First-principles data

formula	space group	case	method	remark	result
Sr2P2O5	Immm	-	MACE-MPA-0 (machine-learned potential)	doubtful: it relaxed to a cell whose proportions differ from the given one's by over 8%	lowest optical-branch frequency at the BZ center (negative for an imaginary mode) -496.3 cm^-1
HfTaAl	P63/mmc	on the lattice of TiTaAl	DFT-HSE06	-	D(E) averaged from about 0.2 eV below to about 0.2 eV above EF 0.215 states/eV per atom